Simulation summary

| compound | system | theory | remark | E(adsorbed products) − E(separated reactants) [eV] |
|---|---|---|---|---|
| fluorine-functionalized amorphous HfO2 at a coverage of 6.7 F/nm² | reaction HfCl4 → HfCl3* + Cl* at a full inhibitor layer of aniline (bound by aniline → aniline*; 3.3 per nm²), less one molecule per cell,, 1.19 nm² cell | r2SCAN+rVV10 | not checked against measurements; in the adsorbed product the ligand only bridges to the surface; one patch of a glass that a learned potential made; the slab has a lower form | -1.90 |